{"compound": "PbHgZn5In8Se20", "space_group": "I-4", "method": "r2SCAN+rVV10", "crystallographic density Dx [g cm⁻³]": 5.71, "energy relative to the most stable decomposition products [meV/atom]": 40, "E_coh [eV per atom]": 3.15}